Simulation summary

alpha-aluminum(III) oxide (R3̄c), Hf-for-Al substitution complexed with an O-site vacancy, charge -2, spin 1/2, about C1 symmetry, nucleus: Al with 3 O at 1.78 to 1.88 Å, 2.57 Å from the atom with the most spin
functional: HSE06
remark: the isotropic part lacks core polarization
isotropic ²⁷Al hyperfine coupling a: 101 MHz
axial ²⁷Al hyperfine coupling b (A∥ = a + 2b): 5.54 MHz